formula  space group  case  theory  calculated band gap [eV]  experiment
RhPd2Cu5 (100)  No. 139  5.7 Å thick  HSE06 hybrid DFT  0.00  -
CaTiO3  R-3  (10-11) surface, 8.7 Å film  r2SCAN+rVV10  3.96  bulk CaTiO3 (perovskite, Pnma): band gap = 3.56 eV
SrZnIn2Sn  I4mm  -  HSE12s  0.00  -
Pt4CuSn  C2/m  (010) surface, 9.4 Å film  r2SCAN meta-GGA  0.00  -